* In-Ga-Zn oxide (amorphous, 3:2:1 metal atomic ratio), O atom (bonded to 1 In, 1 Ga and 1 Zn; 3.94 Å from the defect) at an O vacancy with one H 3.5 Å away (charge -1; as H on metal; the missing O was bonded to 1 Ga and 3 Zn; the metals nearest to the vacant site are Zn at 1.5 Å, Ga at 1.7 Å, Zn at 2.0 Å, In at 3.3 Å and Ga at 3.5 Å): LAK on r2SCAN geometries (remark: such values missed their lab check; a learned potential made the glass; metals trap two of the electrons, and in HSE06 such forms are almost never as stable as charge +1; the sign means little, as η is near 1) quadrupole coupling C_Q of ¹⁷O 2.79 MHz
* amorphous gallium-zinc oxide (1:2 Ga:Zn), O atom (bonded to 4 Zn; 3.63 Å from the defect) at interstitial H (charge -1; as a hydroxyl; nearest metals Ga at 2.4 Å, Ga at 2.6 Å, Zn at 2.6 Å, Zn at 2.8 Å and Zn at 3.0 Å): LAK on r2SCAN geometries (remark: such values missed their lab check; a learned potential made the glass; metals trap two of the electrons, and in HSE06 such forms are almost never as stable as charge +1) quadrupole coupling C_Q of ¹⁷O -1.26 MHz
* amorphous gallium-zinc oxide (1:1 Ga:Zn), O atom (bonded to 2 Ga and 1 Zn at 1.81 to 1.92 Å), pristine, quenched model 8: r2SCAN (remark: such values missed their lab check; a learned potential made the glass) quadrupole coupling C_Q of ¹⁷O 5.32 MHz, field-gradient asymmetry η 0.40
* In-Ga-Zn oxide (amorphous, 2:3:1 metal atomic ratio), O atom (bonded to 2 In and 2 Ga; 3.30 Å from the defect) at interstitial H (charge -1; as a hydroxyl; nearest metals Zn at 2.4 Å, In at 2.5 Å, In at 2.5 Å, Ga at 2.7 Å and Ga at 2.7 Å): HSE06 on r2SCAN geometries (remark: such values missed their lab check; a learned potential made the glass; metals trap two of the electrons, and in HSE06 such forms are almost never as stable as charge +1) quadrupole coupling C_Q of ¹⁷O 2.49 MHz
* In-Ga-Zn oxide (amorphous, 3:1:2 metal atomic ratio), O atom (bonded to 3 In and 1 Zn; 3.22 Å from the defect) at an O vacancy with one H 2.1 Å away (charge -1; as H on metal; the missing O was bonded to 3 In; the metals nearest to the vacant site are In at 1.8 Å, In at 2.1 Å, In at 2.5 Å, In at 3.7 Å and In at 3.7 Å): HSE06 on r2SCAN geometries (remark: such values missed their lab check; a learned potential made the glass; the structure isn't a minimum in HSE06; it may ionize in a larger cell; metals trap two of the electrons, and in HSE06 such forms are almost never as stable as charge +1) quadrupole coupling C_Q of ¹⁷O 2.04 MHz
* In-Ga-Zn oxide (amorphous, 10:1:1 metal atomic ratio), O atom (bonded to 3 In; 3.07 Å from the defect) at interstitial H (charge -1; as H on metal; nearest metals Zn at 1.9 Å, Ga at 2.0 Å, In at 2.1 Å, In at 3.1 Å and In at 3.1 Å): LAK on r2SCAN geometries (remark: such values missed their lab check; a learned potential made the glass; usually not the lowest form at this charge) quadrupole coupling C_Q of ¹⁷O 5.51 MHz
* In-Ga-Zn oxide (amorphous, 1:2:1 metal atomic ratio), O atom (bonded to 1 In and 2 Ga; 2.73 Å from the defect) at an O vacancy holding two H (charge +2; as one H on metal and a hydroxyl; the missing O was bonded to 2 In, 1 Ga and 1 Zn; nearest metals Zn at 2.0 Å, In at 2.2 Å, In at 2.3 Å, Ga at 2.5 Å and In at 3.4 Å): LAK on r2SCAN geometries (remark: such values missed their lab check; a learned potential made the glass) quadrupole coupling C_Q of ¹⁷O 5.38 MHz
* amorphous indium-zinc oxide (1:1 In:Zn), O atom (bonded to 4 In; 3.53 Å from the defect) at interstitial H (charge -1; as H on metal; nearest metals Zn at 1.7 Å, In at 1.9 Å, Zn at 2.9 Å, Zn at 3.3 Å and Zn at 3.4 Å): HSE06 on r2SCAN geometries (remark: such values missed their lab check; a learned potential made the glass; usually not the lowest form at this charge; includes a lasting rearrangement of the glass) quadrupole coupling C_Q of ¹⁷O 2.85 MHz
* amorphous gallium-zinc oxide (5:1 Ga:Zn), O atom (bonded to 2 Ga and 1 Zn at 1.83 to 1.95 Å), pristine, quenched model 7: HSE06 on r2SCAN geometries (remark: such values missed their lab check; a learned potential made the glass) quadrupole coupling C_Q of ¹⁷O 5.33 MHz
* Ga2O3 with an amorphous structure, O atom (bonded to 3 Ga; 4.00 Å from the defect) (the higher in coupling of 2 such) at interstitial H (charge -1; as a hydroxyl; nearest metals Ga at 2.4 Å, Ga at 2.6 Å, Ga at 3.0 Å, Ga at 3.4 Å and Ga at 3.4 Å): LAK on r2SCAN geometries (remark: such values missed their lab check; a learned potential made the glass; metals trap two of the electrons; includes a lasting rearrangement of the glass) quadrupole coupling C_Q of ¹⁷O 5.81 MHz
* In-Ga-Zn oxide (amorphous, 5:1:6 metal atomic ratio), O atom (bonded to 1 In, 1 Ga and 2 Zn; 2.57 Å from the defect) at interstitial H (charge -1; as H on metal; nearest metals In at 1.8 Å, Ga at 2.2 Å, Zn at 2.6 Å, Zn at 2.7 Å and Ga at 2.9 Å): HSE06 on r2SCAN geometries (remark: such values missed their lab check; a learned potential made the glass; usually not the lowest form at this charge) quadrupole coupling C_Q of ¹⁷O -4.25 MHz
* amorphous Ga-Zn oxide (Ga:Zn = 1:5), O atom (bonded to 4 Zn at 1.95 to 2.05 Å), defect-free, quenched sample 4: r2SCAN (remark: such values missed their lab check; a learned potential made the glass) quadrupole coupling C_Q of ¹⁷O -0.64 MHz, field-gradient asymmetry η 0.54
* amorphous In-Ga-Zn oxide (In:Ga:Zn = 2:1:2), O atom (bonded to 2 In and 2 Ga; 3.38 Å from the defect) at an O vacancy (charge 0; the missing O was bonded to 2 In and 1 Zn; nearest metals In at 1.9 Å, Zn at 2.3 Å, Zn at 2.6 Å, In at 2.7 Å and Zn at 3.2 Å): LAK on r2SCAN geometries (remark: such values missed their lab check; a learned potential made the glass; it may ionize in a larger cell) quadrupole coupling C_Q of ¹⁷O 3.54 MHz
* amorphous Ga-Zn oxide (Ga:Zn = 2:1), O atom (bonded to 1 Ga and 3 Zn; 3.19 Å from the defect) at an O vacancy with one H 3.0 Å away (charge -1; as H on metal; the missing O was bonded to 2 Ga and 2 Zn; the metals nearest to the vacant site are Ga at 1.1 Å, Ga at 1.7 Å, Zn at 2.5 Å, Ga at 3.2 Å and Zn at 3.4 Å): HSE06 on r2SCAN geometries (remark: such values missed their lab check; a learned potential made the glass; metals trap two of the electrons; includes a lasting rearrangement of the glass) quadrupole coupling C_Q of ¹⁷O 3.81 MHz
* amorphous indium-zinc oxide (1:2 In:Zn), O atom (bonded to 2 In and 2 Zn; 3.70 Å from the defect) at interstitial H (charge -1; as H on metal; nearest metals Zn at 1.6 Å, In at 1.9 Å, Zn at 2.1 Å, Zn at 2.6 Å and Zn at 3.2 Å): LAK on r2SCAN geometries (remark: such values missed their lab check; a learned potential made the glass; usually not the lowest form at this charge) quadrupole coupling C_Q of ¹⁷O 2.48 MHz
* amorphous InGaZnO4 of low density (5.24 g/cm³), O atom (bonded to 2 In and 1 Ga; to 3 In and 1 Ga without the defect; 3.14 Å from the defect) at an O vacancy with one H 3.1 Å away (charge -1; as H on metal; the missing O was bonded to 1 In, 2 Ga and 1 Zn; the metals nearest to the vacant site are Zn at 1.6 Å, In at 2.0 Å, Ga at 2.3 Å, In at 3.2 Å and Ga at 3.4 Å): r2SCAN (remark: such values missed their lab check; a learned potential made the glass; it may ionize in a larger cell; metals trap two of the electrons, and in HSE06 such forms are almost never as stable as charge +1) quadrupole coupling C_Q of ¹⁷O 4.43 MHz, field-gradient asymmetry η 0.46
* amorphous In-Ga-Zn oxide (In:Ga:Zn = 1:3:2), O atom (bonded to 2 Ga and 1 Zn at 1.83 to 2.03 Å), defect-free, quenched sample 6: HSE06 on r2SCAN geometries (remark: such values missed their lab check; a learned potential made the glass) quadrupole coupling C_Q of ¹⁷O 5.62 MHz
* In-Ga-Zn oxide (amorphous, 1:4:1 metal atomic ratio), O atom (bonded to 1 In and 2 Ga; 3.56 Å from the defect) at interstitial H (charge -1; as a hydroxyl; nearest metals Ga at 2.5 Å, Ga at 2.7 Å, In at 2.7 Å, In at 2.7 Å and Zn at 2.8 Å): HSE06 on r2SCAN geometries (remark: such values missed their lab check; a learned potential made the glass; metals trap two of the electrons, and in HSE06 such forms are almost never as stable as charge +1; includes a lasting rearrangement of the glass) quadrupole coupling C_Q of ¹⁷O 4.60 MHz
* In-Ga-Zn oxide (amorphous, 1:3:6 metal atomic ratio), O atom (bonded to 1 In, 1 Ga and 1 Zn; 3.58 Å from the defect) at an O vacancy holding one H (charge -1; as H on metal; the missing O was bonded to 1 In, 1 Ga and 2 Zn; nearest metals Zn at 1.6 Å, Zn at 1.8 Å, Ga at 2.2 Å, In at 2.3 Å and Zn at 2.6 Å): r2SCAN (remark: such values missed their lab check; a learned potential made the glass; it may ionize in a larger cell; metals trap two of the electrons, and in HSE06 such forms are almost never as stable as charge +1) quadrupole coupling C_Q of ¹⁷O 2.82 MHz, field-gradient asymmetry η 0.47
* amorphous indium-zinc oxide (2:1 In:Zn), O atom (bonded to 3 In and 2 Zn; to 2 In and 2 Zn without the defect; 3.89 Å from the defect) at an O vacancy (charge +2; the missing O was bonded to 4 In and 1 Zn; nearest metals In at 2.3 Å, In at 2.3 Å, Zn at 2.4 Å, In at 2.4 Å and In at 2.5 Å): HSE06 on r2SCAN geometries (remark: such values missed their lab check; a learned potential made the glass) quadrupole coupling C_Q of ¹⁷O -1.15 MHz
* amorphous indium-gallium oxide (2:1 In:Ga), O atom (bonded to 2 In and 1 Ga; to 3 In and 1 Ga without the defect; 2.10 Å from the defect) at an O vacancy (charge +2; the missing O was bonded to 3 In and 1 Ga; nearest metals Ga at 1.8 Å, In at 2.1 Å, In at 2.1 Å, In at 2.6 Å and Ga at 3.8 Å): r2SCAN (remark: such values missed their lab check; a learned potential made the glass; includes a lasting rearrangement of the glass) quadrupole coupling C_Q of ¹⁷O 5.50 MHz, field-gradient asymmetry η 0.75
* amorphous indium-zinc oxide (5:1 In:Zn), O atom (bonded to 4 In; 1.98 Å from the defect) at an O vacancy holding one H (charge -1; as H on metal; the missing O was bonded to 3 In; nearest metals In at 1.7 Å, In at 2.0 Å, In at 2.3 Å, In at 2.9 Å and Zn at 3.4 Å): HSE06 on r2SCAN geometries (remark: such values missed their lab check; a learned potential made the glass; the structure isn't a minimum in HSE06; it may ionize in a larger cell; metals trap two of the electrons, and in HSE06 such forms are almost never as stable as charge +1) quadrupole coupling C_Q of ¹⁷O -2.03 MHz
* amorphous indium-zinc oxide (1:3 In:Zn), O atom (bonded to 1 In and 3 Zn; 3.44 Å from the defect) at an O vacancy (charge 0; the missing O was bonded to 2 In and 1 Zn; nearest metals In at 2.0 Å, In at 2.1 Å, Zn at 2.6 Å, Zn at 2.8 Å and Zn at 3.4 Å): r2SCAN (remark: such values missed their lab check; a learned potential made the glass; it may ionize in a larger cell) quadrupole coupling C_Q of ¹⁷O 2.36 MHz, field-gradient asymmetry η 0.85
* In-Ga-Zn oxide (amorphous, 1:1:2 metal atomic ratio), O atom (bonded to 1 Ga and 2 Zn; 3.90 Å from the defect) at interstitial H (charge -1; as a hydroxyl; nearest metals Zn at 2.4 Å, Zn at 2.5 Å, Zn at 2.5 Å, Ga at 2.5 Å and Zn at 2.9 Å): HSE06 on r2SCAN geometries (remark: such values missed their lab check; a learned potential made the glass; it may ionize in a larger cell; metals trap two of the electrons, and in HSE06 such forms are almost never as stable as charge +1) quadrupole coupling C_Q of ¹⁷O 4.42 MHz